{"formula": "Si: silicon with 1 Au, 2 C and 2 H added, and 2 Si removed, structure b0564c", "xc": "PBEsol", "relative energy (starting structure = 0) [eV]": -0.08}
{"formula": "HfO2: monoclinic HfO2 with 1 Si added, and 1 Hf and 2 O removed, in charge state +2, structure 55811d", "xc": "PBEsol", "relative energy (starting structure = 0) [eV]": -0.28}
{"formula": "MoS2 monolayer with 3 S removed and 1 C and 1 H added (configuration 858823)", "xc": "PBEsol", "relative energy (starting structure = 0) [eV]": 0.09}
{"formula": "WSe2: monolayer WSe2 with 1 Au, 1 F and 2 W added, and 3 Se removed, structure 47b8dd", "xc": "PBEsol", "relative energy (starting structure = 0) [eV]": -4.00}
{"formula": "Ge: the Ge(001) surface with 3 P and 3 H added, structure ea8946", "xc": "PBEsol", "relative energy (starting structure = 0) [eV]": 0.05}
{"formula": "Al2O3: α-Al2O3 with 1 C and 1 N added, and 1 Al and 2 O removed, structure 76c841", "xc": "r²SCAN", "relative energy (starting structure = 0) [eV]": -1.05}
{"formula": "SiO2: α-quartz with 1 Al, 1 N and 1 H added, and 2 O and 1 Si removed, in charge state +2, structure 2e6541", "xc": "r²SCAN", "relative energy (starting structure = 0) [eV]": -1.72}
{"formula": "Ru: the Ru(0001) surface with 1 O and 2 H added, structure d65539", "xc": "PBEsol", "relative energy (starting structure = 0) [eV]": -0.27}